DFT results

[DFT (PBEsol)] As₄CZr₄ (I4/mmm, #139), (100) face, 9.3 Å film: electron affinity (EA) = 4.22 eV
[RPBE] C₈NbW₇ (Fm3̄m, #225): D(E) averaged from about 0.4 eV below to about 0.4 eV above EF = 0.503 states/eV per atom